| formula | symmetry | system | functional | result |
|---|---|---|---|---|
| CaGa3 | Pm-3m | wavelength: 633, thickness: 10 | PBEsol, for the best-conducting or the mean polarisation | energy ħω_pl of the lowest plasma resonance (highest-conductivity or mean polarisation) 13.03 eV |
| Pd4Be3 | P4/mmm | - | GGA-PBEsol | resistivity of a square wire of width 8 nm at room temperature 20.9 micro-ohm cm |